gas-phase ligand-exchange reaction HfF$_{4}$ + BH$_{3}$ → HfHF$_{3}$ + BH$_{2}$F by collision-limit rate theory on ωB97M-V//ωB97X-D3(BJ) (remark: not checked against measurements; no saddle was found, and the real rate may be far lower) → decadic logarithm of an upper limit on the reaction rate constant in cm³ per molecule per second at 100 °C in the high-pressure limit -16.8, decadic logarithm of an upper limit on the reaction rate constant in cm³ per molecule per second at 200 °C in the high-pressure limit -14.9, decadic logarithm of an upper limit on the reaction rate constant in cm³ per molecule per second at 300 °C in the high-pressure limit -13.7, decadic logarithm of an upper limit on the reaction rate constant in cm³ per molecule per second at 400 °C in the high-pressure limit -12.9
gas-phase oxidative addition Ru(CH3)Cp(CO) + HI → RuH(CH3)CpI(CO) by collision theory for hard spheres 5 Å across (remark: not checked against measurements; no saddle was found, and the real rate may be far lower; may be far slower at low pressure) → decadic logarithm of an upper limit on the reaction rate constant in cm³ per molecule per second at 100 °C in the high-pressure limit -9.6, decadic logarithm of an upper limit on the reaction rate constant in cm³ per molecule per second at 200 °C in the high-pressure limit -9.6, decadic logarithm of an upper limit on the reaction rate constant in cm³ per molecule per second at 300 °C in the high-pressure limit -9.5, decadic logarithm of an upper limit on the reaction rate constant in cm³ per molecule per second at 400 °C in the high-pressure limit -9.5
the gas-phase reaction Hf(MeCp)2(CH3)2 + Si(O)(OSiH3)2 → Hf(OSi(CH3)(OSiH3)2)(MeCp)2(CH3), second reactant: a molecular model of a silanone, which is an Si=O; surface modeled: silica by collision theory for hard spheres 5 Å across (remark: not checked against measurements; no saddle was found, and the real rate may be far lower) → decadic logarithm of an upper limit on the reaction rate constant in cm³ per molecule per second at 100 °C in the high-pressure limit -9.7, decadic logarithm of an upper limit on the reaction rate constant in cm³ per molecule per second at 200 °C in the high-pressure limit -9.6, decadic logarithm of an upper limit on the reaction rate constant in cm³ per molecule per second at 300 °C in the high-pressure limit -9.6, decadic logarithm of an upper limit on the reaction rate constant in cm³ per molecule per second at 400 °C in the high-pressure limit -9.5
reaction of NbCl$_{5}$ with HCOOH to form Nb(HCOO)Cl$_{4}$ and HCl in the gas phase by collision-limit rate theory on CCSD(T)//ωB97X-D3(BJ) (remark: the same calculation in ωB97M-V missed its lab check on rates; no saddle was found, and the real rate may be far lower; a second search found a slower path, over a saddle) → decadic logarithm of an upper limit on the reaction rate constant in cm³ per molecule per second at 100 °C in the high-pressure limit -9.5, decadic logarithm of an upper limit on the reaction rate constant in cm³ per molecule per second at 200 °C in the high-pressure limit -9.4, decadic logarithm of an upper limit on the reaction rate constant in cm³ per molecule per second at 300 °C in the high-pressure limit -9.4, decadic logarithm of an upper limit on the reaction rate constant in cm³ per molecule per second at 400 °C in the high-pressure limit -9.4